Calculated properties

compound, space group, system, theory, remark, specific surface energy [J m⁻²]
potassium ruthenium oxide (KRuO3), P2_1/c, "(010)-oriented surface, 8.2 Å thin film", r²SCAN, -, 0.53
Rb(001), I4/mmm, 16.0 Å thin film, r²SCAN, -, 0.10
TaNb2Al9, C2/m, "(100) surface, 4.3 Å film", PET-OMat-S (machine-learned potential), -, 2.02
Hg2SiS4(100), I-42m, 8.7 Å thin film, rMS-RPBEl, doubtful: it includes the strain energy of another functional's geometry, -0.01